mercury gallium iodide HgGaI4 in P-1
functional: HSE06+D3(BJ)
formation energy: -0.80 eV/atom

InAlSb2 in R3m
functional: DFT (r2SCAN)
remark: without LO-TO splitting
highest zone-center phonon: 319 cm-1

Mg3SeTe2 in I-4m2
functional: PBEsol+D3
volume: 29.9 Å³/atom

RhIn6 in P4/mmm
functional: SevenNet-0 (machine-learned potential)
remark: doubtful: it relaxed to a cell whose proportions differ from the given one's by over 8%
formation energy: -0.15 eV/atom